Computed values

According to ωB97M-V//r2SCAN+rVV10, Hf(OEt)4 adsorbed on dried amorphous SiO2, with strained, exposed Si and 1.4 free OH per nm² (coverage 0.34 per nm², reacted: split into HfC6H15O3 (on O and Si) and C2H5O (on Si), 1 Hf-O bond opened) (remark: the same calculation in r2SCAN+rVV10 missed its lab check; one small patch, and a learned potential made the glass; counts from the monomer, though the vapour can be largely dimers; the surface is metastable, as it has a lower form; other products may be lower) has a reaction energy for chemisorption from the gas, with reaction at the surface (negative = exothermic) of -5.63 eV.

At the rev-vdW-DF2//r2SCAN+rVV10 level, HCOOH/hydroxylated m-HfO₂(1̄11), OH density 2.3 nm⁻² terminal and 2.3 nm⁻² bridging (coverage 0.76 per nm², reacted: split into CHO2 (on Hf) and H (on O), 1 O-H bond opened) (remark: not checked against measurements; other products may be lower) shows a reaction energy for chemisorption from the gas, with reaction at the surface (negative = exothermic) of -2.17 eV.

According to r2SCAN+rVV10, SiH₂I₂ adsorbed on Cl-terminated Si(100)-(2×1) with one Cl per dimer atom (coverage 0.85 per nm², reacted: split into SiH2ClI (with Cl from the surface, unbound) and I (on Si), 1 I-Si bond opened) (remark: not checked against measurements; other products may be lower) has a reaction energy for chemisorption from the gas, with reaction at the surface (negative = exothermic) of -0.47 eV.

According to RPBE-D3//r2SCAN+rVV10, TiCl₄ adsorbed on fluorinated α-Al₂O₃(11̄02) with 8.2 terminal F and 8.2 bridging F per nm² (coverage 0.82 per nm², reacted: split into TiCl3 (on F) and Cl (on Al), 1 Ti-Cl bond opened) (remark: not checked against measurements; the surface is metastable, as it has a lower form; other products may be lower) has a reaction energy for chemisorption from the gas, with reaction at the surface (negative = exothermic) of -1.93 eV.